First-principles data

Q: What does DFT-PBEsol give for HfTa2Nb3N6 [P-6m2, No. 187]?
A: The lowest zone-center optical phonon frequency (negative if imaginary) is 71.52 cm-1, the ρ_ab (phonon-limited, 300 K) is 20.66 μΩ·cm, the dimensionless electron–phonon coupling λ_el-ph is 0.203 and the mean free path l_e of conduction electrons at 300 K is 11.90 nm.

Q: What does r2SCAN+D3(BJ)-ATM give for Ca2PtAu5Al4 [Cmmm, No. 65] (remark: doubtful)?
A: The DOS near E_F (about ±0.4 eV) is 0.396 states/eV per atom.

Task: estimate the SCAN0 result for ZnIn2S2Se2 [P1, No. 1] (under 8 GPa).
Answer: calculated E_g^dir 3.188 eV

Q: What does r2SCAN+D3(BJ)-ATM give for MgAl2HfO6 [R3, No. 146]?
A: The electron effective mass m* is 0.84 m_0.